DFT results

| Compound | Symmetry | Case | Functional | Remark | Result |
|---|---|---|---|---|---|
| monoclinic ordered Zr0.25Ti0.75O2 | No. 3 | Va_Ti^{0} (site 1 of 3), 24-atom cell | r2SCAN | - | net spin magnetisation per cell 4 Bohr magnetons; largest on-site spin moment 0.781 Bohr magnetons |
| AgPS3 | C2/m | neutral P interstitial, 30-atom cell | MS2 | - | net spin magnetisation per cell 1 Bohr magnetons; largest on-site spin moment 0.181 Bohr magnetons |
| monoclinic ordered Sc0.25In0.75N | No. 6 | C_N (site 3 of 4), 6.25% C | PBEsol | - | net spin magnetisation per cell 0.913 Bohr magnetons; largest on-site spin moment 0.178 Bohr magnetons |
| Bi2 S1 Sb2 Se1 Te4 | - | Va_Te^{0} (site 2 of 4) in a sheet, 20-atom cell | r2SCAN+D3(BJ) | doubtful | net spin magnetisation per cell 0.222 Bohr magnetons; largest on-site spin moment 0.051 Bohr magnetons |
| In3GaSe3S | P3m1 | Si substituting for Ga, 1 in 4 | RPBE+D3 | doubtful | net spin magnetisation per cell 0.275 Bohr magnetons; largest on-site spin moment 0.027 Bohr magnetons |
| tetragonal Ca1 Cl1 F1 | No. 129 | Va_Cl^{0}, under +0.75% of biaxial strain in the (001) plane, 24-atom cell | HSE06@PBE | doubtful | net spin magnetisation per cell 1 Bohr magnetons |
| monoclinic Al2 In1 N3 | No. 8 | Va_N^{0} (site 3 of 6), 36-atom cell | HSE06 | doubtful | net spin magnetisation per cell 0.266 Bohr magnetons; largest on-site spin moment 0.038 Bohr magnetons |
| orthorhombic ordered Hf0.75Zr0.25O2 | No. 25 | N_O (site 3 of 6), 12.5% N | PBE | doubtful: the moment doesn't fit the electron count, so bands are partly filled on this k-mesh | net spin magnetisation per cell 0.619 Bohr magnetons; largest on-site spin moment 0.270 Bohr magnetons |
| monoclinic ordered Si2.5Ge0.5N4 | No. 6 | C_N (site 8 of 8), 6.25% C | PBEsol | - | net spin magnetisation per cell 1 Bohr magnetons; largest on-site spin moment 0.222 Bohr magnetons |
| Li2TiWO6 | R3 | neutral Li-on-Ti antisite, 40-atom cell | PBEsol | - | net spin magnetisation per cell 3 Bohr magnetons; largest on-site spin moment 0.594 Bohr magnetons |
| magnesite (magnesium carbonate) | No. 167 | Li_i^{0}, 40-atom cell | TPSS | - | net spin magnetisation per cell 1 Bohr magnetons; largest on-site spin moment 0.374 Bohr magnetons |
| monoclinic La1 Nb2 O8 Y1 | No. 5 | Va_Nb^{0} (site 1 of 2), 24-atom cell | PW91 | - | net spin magnetisation per cell 4.996 Bohr magnetons; largest on-site spin moment 0.806 Bohr magnetons |
| trigonal ordered WSe0.5Te1.5 | No. 156 | Ta_W (next to 3 Se and 3 Te), 25% Ta | r2SCAN | doubtful: the moment doesn't fit the electron count, so bands are partly filled on this k-mesh | net spin magnetisation per cell 0.741 Bohr magnetons; largest on-site spin moment 0.435 Bohr magnetons |
| CdI2-type MgI2 | P-3m1 | neutral Mg-on-I antisite, 27-atom cell | LDA | doubtful | net spin magnetisation per cell 0.000 Bohr magnetons; largest on-site spin moment 0.000 Bohr magnetons |
| tetragonal Mg2 O3 Zn1 | No. 139 | N_O (next to 2 Mg and 4 Zn), under +0.75% of biaxial strain in the (001) plane, 16.7% N | PBEsol | doubtful | net spin magnetisation per cell 0.120 Bohr magnetons; largest on-site spin moment 0.032 Bohr magnetons |
| monoclinic Cs2 Mn1 Te2 | No. 15 | Va_Te^{0}, 30-atom cell | PBE | - | net spin magnetisation per cell 0.000 Bohr magnetons; largest on-site spin moment 4.197 Bohr magnetons |
| trigonal Ga6 In2 S3 Se5 | No. 156 | In_S^{0} (site 2 of 3), 48-atom cell | LDA | doubtful | net spin magnetisation per cell 0.000 Bohr magnetons; largest on-site spin moment 0.000 Bohr magnetons |
| trigonal Hf2 S3 Se3 Zr1 | No. 156 | Cl_S (site 3 of 3), 1 in 12 | LDA | doubtful | net spin magnetisation per cell 0.000 Bohr magnetons; largest on-site spin moment 0.000 Bohr magnetons |
| ZrTiO4 | I-4m2 | Sc substituting for Ti, under -1% of biaxial strain in the (001) plane, 1 in 5 | r2SCAN | - | net spin magnetisation per cell 1 Bohr magnetons; largest on-site spin moment 0.210 Bohr magnetons |
| triclinic SiO2 (silica) | No. 1 | Al_Si (site 3 of 4), 1 in 16 | PBE | - | net spin magnetisation per cell 1 Bohr magnetons; largest on-site spin moment 0.267 Bohr magnetons |
| rocksalt lead selenide | No. 225 | Se_Pb^{0}, 32-atom cell | PBE | doubtful | net spin magnetisation per cell 0.189 Bohr magnetons; largest on-site spin moment 0.061 Bohr magnetons |
| monoclinic Ca1 Mg1 O4 | No. 14 | Va_Mg^{0}, 24-atom cell | PBEsol | - | net spin magnetisation per cell 2 Bohr magnetons; largest on-site spin moment 0.203 Bohr magnetons |
| rhombohedral ordered Mg0.8Zn0.2O | No. 166 | Va_Mg^{0} (site 1 of 2), 40-atom cell | LDA | - | net spin magnetisation per cell 0.000 Bohr magnetons; largest on-site spin moment 0.000 Bohr magnetons |
| Ni2HfTiO6 | R3 | Au substituting for Ni (site 1 of 2), 1 in 8 | r2SCAN | - | net spin magnetisation per cell 15 Bohr magnetons; largest on-site spin moment 1.687 Bohr magnetons |